{"formula": "SrYAsS", "sg": "R3m", "xc": "GW (G0W0@r2SCAN)", "calculated electronic band gap [eV]": 1.47}